r²SCAN predicts that Zn solute at the Σ19(116)[1-10] symmetric tilt GB in bcc Mo (Mo-site substitution, solute areal density 1.63 nm⁻²) has a d_min(Zn-Mo) of 2.58 Å, a net atomic charge of the Zn solute from Bader analysis of -0.46 e and a segregation-induced normal expansion of the grain boundary, relative to the undecorated boundary of -0.11 Å.